MgCd<sub>6</sub>SeTe<sub>6</sub> (R3m)
functional: HSE
heat of formation: -0.69 eV/atom

Pd<sub>2</sub>AuZn<sub>6</sub> intermetallic (P-62m)
functional: r²SCAN
N(E) within ~0.4 eV of E<sub>F</sub>: 0.309 states/eV per atom

Ta<sub>4</sub>Nb<sub>5</sub> intermetallic (P-3m1)
functional: r²SCAN
N(E) within ~0.4 eV of E<sub>F</sub>: 1.327 states/eV per atom

Pd<sub>3</sub>AuZn<sub>4</sub> intermetallic (P4/mmm), (110) facet, 6.1 Å slab
functional: vdW-DF2
N(E) within ~0.2 eV of E<sub>F</sub>: 0.321 states/eV per atom

tantalum niobium molybdenum carbide (TaNb<sub>2</sub>MoC<sub>2</sub>) (P3m1), N substitutional on C (next to 6 Nb), 1-in-8 replacement
functional: r2SCAN+SOC
remark: doubtful: it includes the strain energy of another functional's geometry
substitution energy E<sub>sub</sub>: -0.97 eV

chromium titanium niobium nitride (CrTi<sub>2</sub>NbN<sub>4</sub>) (P2/m), Mo substitutional on Nb, 1-in-4 replacement
functional: HSE
N(E) within ~0.4 eV of E<sub>F</sub>: 0.214 states/eV per atom
spin polarization around the Fermi energy: -42.26 %
total spin magnetic moment of the cell: 10.92 Bohr magnetons
maximum local spin moment: 2.433 Bohr magnetons

Ga<sub>3</sub>PAs<sub>2</sub> (Cc), (010) facet, 5.9 Å slab
functional: GGA-PBEsol
remark: doubtful: the gap is so narrow that the bands may be crossed or inverted
theoretical energy gap: 0.13 eV

W<sub>2</sub>Mo<sub>2</sub>Ir<sub>3</sub>Pt intermetallic (Pmm2), neutral vacancy on the Ir sublattice (site 3 of 3), 32-atom simulation cell, with respect to the elemental phases
functional: HSE
remark: doubtful: it includes the strain energy of another functional's geometry
E<sub>form</sub>: 4.19 eV

16H polytype of CdI<sub>2</sub> (P6<sub>3</sub>mc), sheet, 1L
functional: HSE06+D3
nearest-neighbor distance averaged over all atoms: 3.005 Å
thickness d from the bottommost to the topmost atom: 3.429 Å
a: 4.274 Å

La5GaSe4 (I4/m)
functional: vdW-DF
N(E) within ~0.2 eV of E<sub>F</sub>: 0.484 states/eV per atom

V<sub>6</sub>RuCo intermetallic (Pm-3)
functional: HSE
N(E) within ~0.4 eV of E<sub>F</sub>: 0.518 states/eV per atom

Fe5B2Si (Fmmm), Al substituting for Si, 1 in 4
functional: HSE
N(E) within ~0.4 eV of E<sub>F</sub>: 0.283 states/eV per atom
spin polarization around the Fermi energy: -34.96 %
total spin magnetic moment of the cell: 48.95 Bohr magnetons
maximum local spin moment: 2.797 Bohr magnetons

Ta4PtNi, (101) film, about 8 Å thick, with Co for the outermost Ni
functional: r²SCAN
workfunction: 4.39 eV

ordered In<sub>0.5</sub>Ga<sub>0.5</sub>S (C2/m)
functional: LDA
remark: doubtful: it includes the strain energy of another functional's geometry
heat of formation: -0.65 eV/atom

Ag<sub>9</sub>PdCu<sub>6</sub> intermetallic (R3m), pair in the middle configuration
functional: r²SCAN
energy change ΔE on forming the pair from isolated defects: -0.010 eV

BaCuSi (P-6m2), (11-20) surface, 12.3 Å film
functional: AM05
N(E) within ~0.2 eV of E<sub>F</sub>: 0.834 states/eV per atom

Ag2Al2S3Te (C2)
functional: GGA-PBEsol
average ε<sub>∞</sub>: 6.937
mean long-wavelength refractive index: 2.634

wurtzite InN (P6<sub>3</sub>mc), F substitutional on N, 1-in-18 replacement
functional: HSE
remark: doubtful: it includes the strain energy of another functional's geometry
substitution energy E<sub>sub</sub>: -1.47 eV

tungsten rhodium boride (W<sub>3</sub>RhB<sub>3</sub>) (Cmcm)
functional: GGA-PBEsol
N(E) within ~0.4 eV of E<sub>F</sub>: 0.407 states/eV per atom

platinum silver bismuth oxide (PtAgBi<sub>2</sub>O<sub>6</sub>) (R3)
functional: r²SCAN
N(E) within ~0.4 eV of E<sub>F</sub>: 0.303 states/eV per atom

potassium aluminum niobium oxide (KAl<sub>2</sub>NbO<sub>6</sub>) (C2/c), neutral vacancy on the O sublattice (site 2 of 3), 40-atom simulation cell, with respect to the elemental phases
functional: HSE
remark: doubtful: it includes the strain energy of another functional's geometry
E<sub>form</sub>: 6.53 eV

Ti<sub>2</sub>SiO<sub>6</sub> (Cc)
functional: r²SCAN
remark: doubtful
m<sub>h</sub>* (harmonic average over directions): 2.597 m_e

TlCNS (Pbcm), (010) facet, 13.3 Å slab
functional: TM
ionization potential: 5.67 eV

B3 ZnO, Pt substitutional on Zn, 1-in-16 replacement
functional: AM05
remark: doubtful
total spin magnetic moment of the cell: 2.031 Bohr magnetons

Mg<sub>3</sub>Ir<sub>2</sub>PdIn<sub>3</sub> intermetallic, (10-10) film, ca. 13 Å thick, in the ordered crystal's own setting, outermost In sites occupied by Al
functional: HSE
workfunction: 4.01 eV

omega-WB<sub>2</sub>, Ni substitutional on W, 1-in-16 replacement
functional: r²SCAN
remark: doubtful
substitution energy E<sub>sub</sub>: 1.15 eV

ordered W<sub>1.5</sub>Mo<sub>1.5</sub>Al (R32), (10-10) facet, 10.1 Å slab
functional: GGA-PBEsol
N(E) within ~0.2 eV of E<sub>F</sub>: 0.790 states/eV per atom

Fe<sub>6</sub>B<sub>2</sub>Si (Immm), Mn substitutional on Fe (10-fold site), 1-in-24 replacement
functional: HSE
N(E) within ~0.4 eV of E<sub>F</sub>: 0.308 states/eV per atom
spin polarization around the Fermi energy: -31.74 %
total spin magnetic moment of the cell: 64.68 Bohr magnetons
maximum local spin moment: 3.475 Bohr magnetons

ThSiSe (I4/mmm), neutral Se-on-Si antisite, 30-atom simulation cell, with respect to the elemental phases
functional: r2SCAN+D4
remark: doubtful
E<sub>form</sub>: -1.76 eV

L12 Pt<sub>3</sub>Al, Cd substitutional on Al, 1-in-8 replacement
functional: r2SCAN+SOC
remark: doubtful: it includes the strain energy of another functional's geometry
substitution energy E<sub>sub</sub>: 2.08 eV

gallium iron nitride (GaFe<sub>3</sub>N<sub>4</sub>) (P-43m)
functional: HSE
remark: doubtful: it includes the strain energy of another functional's geometry
mixing enthalpy with respect to F-43m GaN and F-43m FeN: 185.4 meV per atom

InGa3Al2N3AsP2 (P1)
functional: HSE
N(E) within ~0.4 eV of E<sub>F</sub>: 0.063 states/eV per atom